{"formula": "MgCd2Zn2S5", "sg": "Imm2", "case": "+0.5% biaxial strain in the (001) plane", "xc": "DFT (r2SCAN)", "strain energy per atom [meV per atom]": 0.228, "average in-plane normal stress (+ tensile, − compressive) [GPa]": 0.323}
{"formula": "Be1 Cd1 Ge1 O1 S3", "sg": "P1", "case": "biaxially strained by -1% in the (010) plane", "xc": "DFT (r2SCAN)", "strain energy per atom [meV per atom]": 1.340, "average in-plane normal stress (+ tensile, − compressive) [GPa]": -1.153}
{"formula": "Co1 Cr2", "sg": "Fd-3m", "case": "biaxially strained by -0.5% in the (111) plane", "xc": "MEAM (force field)", "strain energy per atom [meV per atom]": 1.435, "average in-plane normal stress (+ tensile, − compressive) [GPa]": -3.620}
{"formula": "zinc-blende InP", "sg": "F-43m", "case": "+1% biaxial strain in the (110) plane", "xc": "DFT (r2SCAN)", "strain energy per atom [meV per atom]": 2.155, "average in-plane normal stress (+ tensile, − compressive) [GPa]": 1.329}
{"formula": "Ga2AlSb3", "sg": "I-4m2", "case": "+1.2% uniaxial strain along [100]", "xc": "DFT (r2SCAN)", "strain energy per atom [meV per atom]": 1.087, "uniaxial stress (+ tensile, − compressive) [GPa]": 1.023}
{"formula": "Cs2 I2 K1 Na1 O1", "sg": "Immm", "case": "biaxially strained by -1.2% in the (001) plane", "xc": "PET-OMat-S (machine-learned potential)", "strain energy per atom [meV per atom]": 1.277, "average in-plane normal stress (+ tensile, − compressive) [GPa]": -0.444}
{"formula": "S2 Se4 Zr3", "sg": "P-3m1", "case": "biaxially strained by +1% in the (0001) plane", "xc": "DFT (LDA)", "strain energy per atom [meV per atom]": 2.086, "average in-plane normal stress (+ tensile, − compressive) [GPa]": 1.467}
{"formula": "TiSnPtS6", "sg": "R3", "case": "-1.2% biaxial strain in the (0001) plane", "xc": "SevenNet-0+D3(BJ) (machine-learned potential)", "remark": "doubtful: it relaxed to a cell whose proportions differ from the given one's by over 8%", "strain energy per atom [meV per atom]": 2.030, "average in-plane normal stress (+ tensile, − compressive) [GPa]": -1.439}